Formula  Symmetry  System  Theory  Result
ordered Hf0.2Ti0.8N  No. 139  -  HSE06  elastic stiffness coefficient c33 567.7 GPa; elastic stiffness coefficient c44 165.8 GPa; Poisson's ratio (Voigt–Reuss–Hill average) 0.232; longitudinal sound speed in the polycrystalline material 8.634 km/s; shear sound speed (polycrystalline) 5.099 km/s; Debye temperature derived from elastic moduli 784.5 K
Bi2CaLi2Na2  No. 166  -  PBEsol  cell volume per atom 26 A^3/atom
Co3N  No. 182  spins ferromagnetic  v2-sregTM  net spin moment 0.8 μB/atom
Br2Ga  No. 8  -  r2SCAN  computed minimum direct energy gap 3.354 eV